Crystal	Space group	System	Method	Remark	Result
GdIr3Si2	P6/mmm	-	DFT (r2SCAN)	-	heat of formation -1.0 eV atom⁻¹
Mg3BiSb	P3m1	-	HSE06+D3	-	average volume per atom 25 Å^3/atom
Na2Fe5O8	P1	-	DFT (r2SCAN)	-	heat of formation -1.6 eV atom⁻¹
Sc2RhSi2	C2/c	-	DFT (r2SCAN)	-	heat of formation -1.0 eV atom⁻¹
Li2SnN2	P-3m1	-	DFT (r2SCAN)	-	r2SCAN electronic dielectric constant 5.72
MgMnAl2O6	R3	-	r2SCAN+U	-	heat of formation -2.9 eV atom⁻¹
NaCr2O4	P2_1/m	-	r2SCAN+rVV10	the magnetic order is undecided	maximum local magnetic moment 2.10 μ_B; spontaneous magnetization 0.73 T; abs(P(EF)) 100 %; energy by which FM order is favored over the best competing order 1 meV per magnetic atom
CaNiSi	Pnma	no spin	DFT (r2SCAN)	-	average volume per atom 19 Å^3/atom
Cu2Fe(CN)4	C2/m	-	DFT (r2SCAN)	-	heat of formation 0.3 eV atom⁻¹
La2SnTe3	P-4m2	-	r2SCAN+rVV10	-	average volume per atom 32 Å^3/atom
double perovskite Na2LiAlH6	-	-	DFT (r2SCAN)	-	average volume per atom 10 Å^3/atom
Na2ZnO2	Ibam	compare: structure	RPBE	-	GGA-RPBE energy gap 1.44 eV